LAK on r2SCAN geometries gives an O atom (bonded to 2 In and 2 Ga; 3.01 Å from the defect) at an O vacancy (charge 0; the missing O was bonded to 1 In, 1 Ga and 2 Zn; nearest metals Zn at 1.7 Å, Zn at 1.7 Å, Ga at 1.7 Å, In at 2.4 Å and In at 3.4 Å) in InGaZnO$_{4}$ quenched into the amorphous state at 270 K ps⁻¹ (remark: such values missed their lab check; a learned potential made the glass; includes a lasting rearrangement of the glass) a quadrupole coupling C_Q of ¹⁷O of 2.03 MHz.